Simulation summary

With GGA-PBE, we obtain for a neutral vacant Al site (VAl) in B3 AlSb (supercell of 32 atoms) (remark: doubtful: the moment doesn't fit the electron count, so bands are partly filled on this k-mesh) a net spin moment of the cell of 1.819 μB and a largest spin moment on one atom of 0.113 μB.
Calculations on Nb substituting for Ge in Zn2HfGeO6 (R3) (1 in 4) with GGA-PBEsol yield a net spin moment of the cell of 0.924 μB.
Calculations on a neutral vacant Cl site (VCl) in tetragonal ClOY (supercell of 24 atoms) with GGA-PBE (remark: doubtful) yield a net spin moment of the cell of 1 μB.
Calculations on N-site Si (SiN) in Cl₂Li₅N (R-3m) (1 out of 4) with SCAN (remark: doubtful: the moment doesn't fit the electron count, so bands are partly filled on this k-mesh) yield a net spin moment of the cell of 0.778 μB and a largest spin moment on one atom of 0.166 μB.
With GGA-PBE, we obtain for V substituting for Hf in a sheet of HfNCl (1 in 8) a net spin moment of the cell of 1 μB and a largest spin moment on one atom of 0.955 μB.
Calculations on a neutral vacant Al site (VAl) in AlInN₂ (P3m1) (supercell of 36 atoms) with AM05 (remark: doubtful: the moment doesn't fit the electron count, so bands are partly filled on this k-mesh) yield a net spin moment of the cell of 2.818 μB and a largest spin moment on one atom of 0.412 μB.
With PBE+D4, we obtain for a neutral vacant Sb site (VSb) (next to 1 Al and 3 In) in AlInSb₂ (R3m) (supercell of 28 atoms) (remark: doubtful) a net spin moment of the cell of 0.002 μB and a largest spin moment on one atom of 0.000 μB.
With GGA-PBE, we obtain for Si-site P (PSi) (site 2 of 3) in 6H-CSi (P6₃mc) (1 out of 24) (remark: doubtful) a net spin moment of the cell of 0.364 μB and a largest spin moment on one atom of 0.020 μB.
With rSCAN, we obtain for a neutral vacant P site (VP) (next to 3 Ga and 1 P) in AlGaP₂ (R3m) (supercell of 28 atoms) (remark: doubtful) a net spin moment of the cell of 0.476 μB and a largest spin moment on one atom of 0.029 μB.
With GGA-PBEsol, we obtain for Ti-site Ru (Ru_{Ti}) in Al₂O₆TiV (R-3) (1 out of 4) a net spin moment of the cell of 10 μB and a largest spin moment on one atom of 2.114 μB.
With PBE+D3(BJ), we obtain for Sb substituting for S (site 4 of 4) in TaMo2ReS8 (Imm2) (6.25% Sb) (remark: doubtful: the moment doesn't fit the electron count, so bands are partly filled on this k-mesh) a net spin moment of the cell of 0.887 μB and a largest spin moment on one atom of 0.185 μB.
With GGA-PBE, we obtain for Ga-site Ru (RuGa) (site 1 of 3) in GaInP₂ (P3m1) (1 out of 9) (remark: doubtful) a net spin moment of the cell of 0.334 μB and a largest spin moment on one atom of 0.158 μB.